DFT results

| compound | symmetry | theory | result |
|---|---|---|---|
| Ba3Hf2S7 | I4/mmm | LAK | hole mass (harmonic mean over directions) 0.849 m_e |
| Li2ReS3 | R-3c, #167 | MACE-MPA-0 (machine-learned potential) | formation energy -0.7 eV per atom |